Calculated properties

At the WC level, hexagonal InCu3AuNi in P-6m2, no. 187 (remark: doubtful: it includes the strain energy of another functional's geometry) shows a formation energy of 0.05 eV per atom.